{"compound": "sinoite (disilicon dinitride oxide)", "system": "Vac_Si defect, total magnetic moment 1 μB for q = -1 and 0 μB for q = -2, metastable configuration at q = -2", "method": "HISS", "remark": "one charge is never the lowest (negative U); this method missed its lab check", "transition level above valence band (-1/-2) [eV]": 3.10, "transition level below conduction band (-1/-2) [eV]": 4.33}
{"compound": "β-silicon nitride", "system": "C_i defect, total magnetic moment 0 μB for q = +2 and 1 μB for q = +1", "method": "HSE06", "transition level above valence band (+2/+1) [eV]": 0.92, "transition level below conduction band (+2/+1) [eV]": 4.85}
{"compound": "α-alumina", "space_group": "R-3c, No. 167", "system": "Ru_i defect, total magnetic moment 1 μB for q = +3 and 0 μB for q = +2, metastable configuration at q = +2", "method": "DD-r2SCAN", "transition level above valence band (+3/+2) [eV]": 3.37, "transition level below conduction band (+3/+2) [eV]": 6.78}
{"compound": "carbon", "space_group": "Fd-3m, No. 227", "system": "Al_i defect", "method": "G₀W₀@r2SCAN + r2SCAN relaxation energies", "remark": "a lower state may be missing; not converged with the cell's size; the host's gap may be too narrow; not checked against measurements", "transition level above valence band (0/-1) [eV]": 2.77, "transition level above valence band (-1/-2) [eV]": 4.90}
{"compound": "Sb on Sn's site beside a vacancy of S in free-standing monolayer 1T-SnS2", "method": "HSE06", "remark": "the defect holds the carrier little better than the perfect sheet does; such values missed their lab check", "transition level above valence band (+2/+1) [eV]": -0.04, "transition level below conduction band (+2/+1) [eV]": 2.56, "transition level relative to the vacuum level (+2/+1) [eV]": -7.48}
{"compound": "Sb adatom on freestanding monolayer 1T-PtS2", "method": "rev-vdW-DF2", "remark": "such values missed their lab check", "transition level above valence band (0/-1) [eV]": 1.11, "transition level below conduction band (0/-1) [eV]": 0.65, "transition level relative to the vacuum level (0/-1) [eV]": -5.45}
{"compound": "alpha-arsenic telluride", "space_group": "C2/m, No. 12", "system": "Ru_i defect", "method": "r2SCAN+rVV10 with HSE06 band edges", "remark": "a lower state may be missing; spin-orbit coupling matters here, and is left out; less sure for a partly filled d or f shell; this method missed its lab check", "transition level above valence band (+2/0) [eV]": 0.39, "transition level below conduction band (+2/0) [eV]": 0.37}
{"compound": "gold atom replacing platinum in a free-standing 1T-PtSe2 monolayer", "method": "rev-vdW-DF2", "remark": "such values missed their lab check", "transition level above valence band (+1/0) [eV]": 0.31, "transition level below conduction band (+1/0) [eV]": 0.99, "transition level relative to the vacuum level (+1/0) [eV]": -5.55, "transition level above valence band (0/-1) [eV]": 1.11, "transition level below conduction band (0/-1) [eV]": 0.19, "transition level relative to the vacuum level (0/-1) [eV]": -4.75}
{"compound": "α-beryllium oxide", "system": "B_O defect", "method": "r2SCAN with HSE06 band edges + a polaron self-interaction correction", "remark": "an unsure finite-size correction; may be too deep; a charge may not be stable; the host's gap may be too narrow", "transition level above valence band (-2/-3) [eV]": 7.59, "transition level below conduction band (-2/-3) [eV]": 1.98}
{"compound": "monoclinic hafnium oxide", "system": "Se_O defect, lowest-energy configuration for each charge state", "method": "HSE06", "remark": "not checked against measurements", "transition level above valence band (0/-1) [eV]": 5.51, "pressure coefficient of the transition level's height above the valence band (0/-1) [meV/GPa]": 16, "pressure coefficient of the transition level's depth below the conduction band (0/-1) [meV/GPa]": -15}
{"compound": "IGZO", "space_group": "P2/m, No. 10", "system": "(F_i–Al_Ga) defect complex, cation-ordered structure, lowest-energy configuration for each charge state", "method": "HSEsol", "remark": "not checked against measurements", "transition level above valence band (0/-1) [eV]": 0.89, "pressure coefficient of the transition level's height above the valence band (0/-1) [meV/GPa]": -21, "pressure coefficient of the transition level's depth below the conduction band (0/-1) [meV/GPa]": 43}
{"compound": "HZO", "space_group": "P21, No. 4", "system": "Cr_Hf defect, ordered alloy", "method": "G₀W₀@r2SCAN + r2SCAN relaxation energies", "remark": "less sure for a partly filled d or f shell; the host's gap may be too narrow; not converged with the cell's size; not checked against measurements", "transition level above valence band (+2/+1) [eV]": 0.87}
{"compound": "2H-molybdenum diselenide", "space_group": "P63/mmc, No. 194", "system": "Sb_Mo defect", "method": "r2SCAN+rVV10 with HSE06 band edges", "remark": "this method missed its lab check", "transition level above valence band (0/-1) [eV]": 0.50, "transition level below conduction band (0/-1) [eV]": 0.89}
{"compound": "diamond-cubic Ge", "space_group": "Fd-3m", "system": "Al on Ge's site", "measured": "Ge (Fd-3m): defect level above the valence band 10.8 meV (for Al, acceptor, ground state), defect level above the valence band 0.01 eV (for Al, acceptor ionization energy)", "method": "r2SCAN with HSE06 band edges + a hydrogenic model with r2SCAN's band mass", "remark": "an unsure finite-size correction; spin-orbit coupling matters here, and is left out; this method missed its lab check", "transition level above valence band (0/-1) [eV]": 0.01, "transition level below conduction band (0/-1) [eV]": 0.75}
{"compound": "2H-aluminum nitride", "system": "Re_Al defect", "method": "DD-RSH-CAM", "remark": "spin-orbit coupling matters here, and is left out; less sure for a partly filled d or f shell", "transition level above valence band (+4/+3) [eV]": 0.55, "transition level below conduction band (+4/+3) [eV]": 5.84, "transition level above valence band (+3/+2) [eV]": 0.97, "transition level below conduction band (+3/+2) [eV]": 5.42, "transition level above valence band (+2/+1) [eV]": 2.90, "transition level below conduction band (+2/+1) [eV]": 3.50}
{"compound": "Ga on Mo's site in free-standing monolayer 2H-MoS2", "method": "r2SCAN+rVV10+SOC", "remark": "such values missed their lab check", "transition level above valence band (-1/-2) [eV]": 1.92, "transition level below conduction band (-1/-2) [eV]": -0.19, "transition level relative to the vacuum level (-1/-2) [eV]": -4.20}
{"compound": "zircon-type hafnium silicate", "system": "H_O defect", "method": "DD-RSH-CAM", "remark": "the carriers may be the host's own; this method missed its lab check", "transition level above valence band (+1/-1) [eV]": 6.75, "transition level below conduction band (+1/-1) [eV]": 2.11}
{"compound": "trigonal yttrium oxyfluoride", "system": "W_i defect", "method": "r2SCAN with HSE06 band edges", "remark": "a lower state may be missing; spin-orbit coupling matters here, and is left out; less sure for a partly filled d or f shell; an unsure finite-size correction; the host's gap may be too narrow", "transition level above valence band (+4/+3) [eV]": 2.24, "transition level below conduction band (+4/+3) [eV]": 4.40, "transition level above valence band (+3/+2) [eV]": 2.51, "transition level below conduction band (+3/+2) [eV]": 4.13}
{"compound": "4H-silicon carbide", "system": "Cd_Si defect, at a hexagonal (h) Si lattice site, total spin moment 3 μB in the +1 charge state and 2 μB in the 0 charge state", "method": "r²SCAN", "remark": "this method missed its lab check", "transition level above valence band (+1/0) [eV]": 0.20, "transition level below conduction band (+1/0) [eV]": 2.40}
{"compound": "Sb on S's site in free-standing monolayer 1T-HfS2", "method": "dielectric-dependent range-separated hybrid r2SCAN", "remark": "such values missed their lab check", "transition level above valence band (0/-1) [eV]": 1.86, "transition level below conduction band (0/-1) [eV]": 1.20, "transition level relative to the vacuum level (0/-1) [eV]": -5.64}
{"compound": "orthorhombic strontium bismuth tantalate", "space_group": "Cmc21, No. 36", "system": "In_Sr defect", "method": "DD-RSH-CAM", "remark": "this method missed its lab check", "transition level above valence band (+1/-1) [eV]": 3.65, "transition level below conduction band (+1/-1) [eV]": 0.83}
{"compound": "alpha-gallium nitride", "system": "(Vac_Ga–O_N) defect complex, lowest-energy configuration for each charge state", "method": "r²SCAN", "remark": "the spin is unsure; not checked against measurements", "transition level above valence band (0/-1) [eV]": 1.00, "pressure coefficient of the transition level's height above the valence band (0/-1) [meV/GPa]": -1, "pressure coefficient of the transition level's depth below the conduction band (0/-1) [meV/GPa]": 37}
{"compound": "substitutional N at one Te site next to a vacant Te site in the same Te plane of freestanding single-layer 2H-MoTe2", "method": "dielectric-dependent range-separated hybrid r2SCAN", "remark": "such values missed their lab check", "transition level above valence band (+1/0) [eV]": 0.11, "transition level below conduction band (+1/0) [eV]": 1.79, "transition level relative to the vacuum level (+1/0) [eV]": -5.29, "transition level above valence band (0/-1) [eV]": 0.87, "transition level below conduction band (0/-1) [eV]": 1.03, "transition level relative to the vacuum level (0/-1) [eV]": -4.53}
{"compound": "alpha-quartz SiO2", "space_group": "P3221", "system": "interstitial Si, in its lowest form at each charge", "method": "HSE06", "remark": "a doubtful state; not checked against measurements", "transition level above valence band (+4/+2) [eV]": 2.14}
{"compound": "vacancy of Sb beside a vacancy of Sb in free-standing monolayer antimonene (buckled honeycomb)", "method": "r2SCAN+rVV10", "remark": "such values missed their lab check", "transition level above valence band (0/-1) [eV]": 1.42, "transition level below conduction band (0/-1) [eV]": 0.08, "transition level relative to the vacuum level (0/-1) [eV]": -3.65}
{"compound": "2H-tungsten disulfide", "system": "Sr_W defect", "method": "r2SCAN+rVV10 with HSE06 band edges", "remark": "not converged with the cell's size; a lower state may be missing", "transition level above valence band (0/-1) [eV]": 0.17, "transition level below conduction band (0/-1) [eV]": 1.41, "transition level above valence band (-1/-2) [eV]": 0.86, "transition level below conduction band (-1/-2) [eV]": 0.72}
{"compound": "In adatom on free-standing monolayer InSe", "method": "r2SCAN+rVV10", "remark": "a shallow level, mostly set by the cell's size; depends on the cell's size; such values missed their lab check", "transition level above valence band (+1/0) [eV]": 1.71, "transition level below conduction band (+1/0) [eV]": 0.36, "transition level relative to the vacuum level (+1/0) [eV]": -4.55}
{"compound": "bixbyite indium oxide", "space_group": "Ia-3, No. 206", "system": "S_O defect, total magnetic moment 0 μB for q = +2 and 1 μB for q = +1", "method": "r²SCAN", "remark": "one charge is never the lowest (negative U); this method missed its lab check", "transition level above valence band (+2/+1) [eV]": 1.09, "transition level below conduction band (+2/+1) [eV]": 0.58}
{"compound": "W on an outer site of N in free-standing monolayer WSi2N4", "method": "r2SCAN+rVV10+SOC", "remark": "such values missed their lab check", "transition level above valence band (0/-1) [eV]": 1.44, "transition level below conduction band (0/-1) [eV]": 0.79, "transition level relative to the vacuum level (0/-1) [eV]": -3.78}
{"compound": "ferroelectric orthorhombic zirconia", "system": "Au_i defect", "method": "DD-RSH-CAM", "remark": "a lower state may be missing; spin-orbit coupling matters here, and is left out; the carriers may be the host's own; less sure for a partly filled d or f shell; the guest may have taken a host atom's site; this method missed its lab check", "transition level above valence band (+1/-1) [eV]": 4.10, "transition level below conduction band (+1/-1) [eV]": 2.36}
{"compound": "hexagonal germanium dioxide", "system": "Al_Ge defect", "method": "HSE06", "remark": "the host's gap may be too narrow; not checked against measurements", "transition level above valence band (0/-1) [eV]": 1.57, "transition level below conduction band (0/-1) [eV]": 4.29}
{"compound": "Ge dissolved interstitially in amorphous silicon nitride SiN:H with 20% H", "system": "lowest-energy site per supercell, averaged over supercells", "method": "PBEsol on r2SCAN geometries", "remark": "not checked against measurements; the glass is a bond-switching model; the guest binds to a flaw of the glass in some cells; a charge between them is left out, as it didn't stay on the guest; inside a band", "transition level above valence band (+4/+2) [eV]": -0.65}